{"formula": "a-In–Ga–Zn–O with cation ratio In:Ga:Zn = 1:3:6", "case": "O atom (bonded to 1 Ga and 3 Zn; 3.96 Å from the defect) at an O vacancy holding two H (charge +2; as one H on metal and a hydroxyl; the missing O was bonded to 1 In, 1 Ga and 1 Zn; nearest metals Ga at 2.1 Å, Zn at 2.5 Å, In at 2.7 Å, Zn at 3.3 Å and Ga at 3.5 Å)", "xc": "DFT-r2SCAN", "remark": "such values missed their lab check; a learned potential made the glass", "¹⁷O C_Q [MHz]": -1.35, "quadrupolar asymmetry parameter ηQ": 0.71}